Computed values

- Ru (P63/mmc), migration of the Ar interstitial: r2SCAN meta-GGA (remark: not checked against measurements; the small cell strains the interstitial, raising its energy; the small cell strains the saddle, raising its energy) classical energy barrier to three-dimensional migration (no ZPE) 1.02 eV, activation barrier for 3D migration including zero-point vibrational energy 1.00 eV
- Ge(110) slab with a single H atom adsorbed on every top-layer atom, band of the bend of GeH bonded to three Ge (24 modes per cell), cell area 1.4 nm²: r2SCAN+rVV10 (remark: not checked against measurements) IR intensity per cell with the field normal to the surface 14 km/mol
- wurtzite AlN (P63mc), Be on Al's site next to Li on Al's site, charge -1, spin 1, about C1 symmetry, nucleus: Al with 4 N at 1.87 to 1.91 Å, 4.58 Å from the atom with the most spin: PBEsol on HSE06 geometries (remark: the isotropic part lacks core polarization) isotropic component of the aluminum-27 hyperfine interaction -9.10 MHz, axial part b of the aluminum-27 hyperfine interaction (A∥ = A_iso + 2b) 0.36 MHz
- ZnS (F-43m), substitutional Mg on the Zn site at the (111) intrinsic stacking fault, defect charge of 0: HSE06 on r2SCAN geometries (remark: not checked against measurements) segregation energy at the site closest to the fault plane (negative = bound) -0.021 eV
- the first transition state in the aqueous cleavage of the Si-Si bond of SiH2(NH2)-SiH3 (a cluster model of silicon-rich nitride) by water, 3 further explicit waters, in pure water, associative path; at this point: Si-O forms and 4 H transfers: B3LYP-D4/C-PCM length of the Si–Si bond to the leaving group 2.345 Å, unsigned wavenumber of the imaginary mode 911 1/cm, Si···O distance for the bond being formed 2.245 Å, forming bond–leaving group bond angle 86 deg
- Si, nearest-neighbor Pt_Si–Sb_Si pair, charge 0, spin 1/2, about Cs symmetry, nucleus: Si with 4 Si at 2.35 to 2.36 Å, 5.91 Å from the atom with the most spin, mean of 2 alike: DD-PBE0 on HSE06 geometries spin density integrated over the atom's Voronoi cell 0.029 electrons
- lone Pd ad-atom on Ir(100): transition-state theory on RPBE with r2SCAN+rVV10's prefactor (remark: the same calculation in r2SCAN+rVV10 missed its lab check on barriers; the prefactor is assumed, and may be tenfold off) Γ_ex per path for adatom exchange with a surface atom at 25 °C 1.4e-10 s⁻¹, Γ_ex per path for adatom exchange with a surface atom at 100 °C 4.2e-06 s⁻¹, Γ_ex per path for adatom exchange with a surface atom at 250 °C 0.54 s⁻¹, Γ_ex per path for adatom exchange with a surface atom at 400 °C 370 s⁻¹
- corundum (Al2O3), nearest-neighbor C_O–Mg_Al pair, lowest-energy structure taken separately for each charge: HSE06 hybrid DFT (remark: the supercell may bias an open shell's anisotropy; not checked against measurements) ε(0/-1) − E_VBM at ΔV/V = -1.5% (hydrostatic) 3.398 eV, ε(0/-1) − E_VBM at ΔV/V = +1.5% (hydrostatic) 3.368 eV, ε(0/-1) − E_VBM at +2% biaxial (001) strain 3.343 eV, Fermi level above E_V at which the stable charge state changes between 0 and -1, for the lowest-energy defect orientation at -1% strain under uniaxial stress along [100] 3.352 eV, Fermi level above E_V at which the stable charge state changes between 0 and -1, for the lowest-energy defect orientation at +1% strain under uniaxial stress along [100] 3.391 eV
- IrSi (Pnma), vacancy-mediated migration of Re, at an Ir lattice site with a paired Ir vacancy, cell axes ordered b < a < c: r2SCAN meta-GGA (remark: not checked against measurements) E_b(solute–vacancy), with E_b > 0 for attraction 0.08 eV
- gaseous Se(OMe), name: methoxoselenium: binary-encounter-Bethe (BEB) theory on Hartree-Fock orbitals with an ωB97M-V threshold (remark: this method missed its lab check) peak value of the total electron ionisation cross-section Q_ion 8.08 Å²
- Al3Ni2 (P-3m1), suspended (11-20)-oriented film, 1.2 nm in thickness,, 6-monolayer film, J ∥ [0001], 300 K: r2SCAN meta-GGA (remark: not checked against measurements) width-normalized ballistic conductance 8.55 G₀/nm, area-normalized ballistic conductance 0.552 ×10¹⁵ S/m², ballistic conductance per area normalized to the bulk value 1.29, σ/σ_bulk (same constant τ) 1.05
- interstitial Cl near the interface of amorphous HfO2 on amorphous In3GaZn2O8, 0.3 Å into the amorphous In3GaZn2O8 from interface 2, bonded to 1 O + 1 Zn at charge +1, bonded to 2 Hf + 1 Zn at charge -1: r2SCAN meta-GGA (remark: one site in one model; shallow levels aren't counted; includes a wider rearrangement of the stack; the defect moves or rebonds away from this site) thermodynamically stable charge state with E_F at the valence band maximum of amorphous In3GaZn2O8 1 e, stable charge state at the CBM of amorphous In3GaZn2O8 -1 e